Calculated properties

Calculations on a surface Ti atom (bonded to 5 O, and to N of the adsorbate; 1.5 Å below the adsorbate-free surface's top heavy atom) beside intact adsorbed NEt3 on hydroxylated (001) face of anatase-phase TiO2 bearing 4.7 terminal OH groups per square nanometer (coverage 0.78 × 10¹⁴ cm⁻²) with r²SCAN+rVV10 (remark: the real surface's full reconstruction is left out; at best metastable, as a reacted form is lower) yield a d_min(Ti–O) of 1.82 angstrom, a Ti-O bond length (max) of 2.02 angstrom and a Ti–N(ads) bond length of 2.52 angstrom.